C13H18N2OS (space group Cc) by r²SCAN+rVV10 → m_h at 2° to the (100) plane normal 2.0 m_0, m_h* (2° from c) 7.0 m_0, effective hole mass parallel to b 35 m_0
tetragonal potassium tetracyanothallate(III) (space group I4_1/a) by r2SCAN → hole eff. mass (ab plane) 4.4 m_0, hole effective mass along the c axis 25 m_0
C16H18N2O3S (space group P-1) by r²SCAN+rVV10 → m_h at 16° to the (100) plane normal 9.3 m_0, effective hole mass parallel to b 16 m_0
trigonal TlFeMo2O8 (space group P-3m1) by r²SCAN+U → hole eff. mass (ab plane) 7.5 m_0, hole effective mass along the c axis 1.9 m_0